When amorphous Zn–Ga–O (30.9 at.% Zn, 15.2 at.% Ga and 53.8 at.% O) is calculated with r2SCAN+rVV10 (remark: a learned potential made the glass), the density is 5.417 g/cm³, the Young's modulus is 99.6 GPa, the mean coordination of the cations is 4.24, the mean bond length is 1.947 Å and the formation energy is -1.72 eV/atom.
When amorphous B41Al33Si26 oxynitride with 25% N is calculated with r2SCAN+rVV10 (remark: a learned potential made the glass), the density is 2.458 g/cm³, the Young's modulus is 89.3 GPa, the mean coordination of the cations is 3.67, the mean bond length is 1.636 Å and the formation energy is -2.34 eV/atom.
When amorphous Mg–Si–O–N (22.2 at.% Mg, 22.2 at.% Si, 33.3 at.% O and 22.2 at.% N) is calculated with r2SCAN+rVV10 (remark: a learned potential made the glass), the density is 2.893 g/cm³, the Young's modulus is 138 GPa, the mean coordination of the cations is 4.34, the mean bond length is 1.890 Å and the formation energy is -2.21 eV/atom.
We ran a learned potential on amorphous Si81Ta19 oxide and found that its density is 3.121 g/cm³, its number density is 64.22 atoms/nm³ and its mean coordination of the cations is 4.206.
When amorphous Si–B–O–N (23.7 at.% Si, 17.1 at.% B, 31.4 at.% O and 27.8 at.% N) is calculated with r2SCAN+rVV10 (remark: a learned potential made the glass), the density is 2.380 g/cm³, the Young's modulus is 110 GPa, the mean coordination of the cations is 3.57, the mean bond length is 1.596 Å and the formation energy is -1.84 eV/atom.
When amorphous Hf66Y21Si13 oxynitride with 33% N is calculated with r2SCAN+rVV10 (remark: a learned potential made the glass), the density is 7.926 g/cm³, the Young's modulus is 135 GPa, the mean coordination of the cations is 5.66, the mean bond length is 2.127 Å and the formation energy is -2.96 eV/atom.
We ran r2SCAN+rVV10 on amorphous Si–Ca–O (27.8 at.% Si, 8.3 at.% Ca and 63.9 at.% O) (remark: a learned potential made the glass) and found that its density is 2.509 g/cm³, its Young's modulus is 66.6 GPa, its mean coordination of the cations is 4.41, its mean bond length is 1.859 Å and its formation energy is -3.06 eV/atom.
When amorphous FeYB (atomic ratio Fe:Y:B = 66:7:27) is calculated with r2SCAN (remark: a learned potential made the glass), the density is 6.739 g/cm³, the mean coordination is 11.7, the mean bond length is 2.499 Å and the formation energy is -0.0219 eV/atom.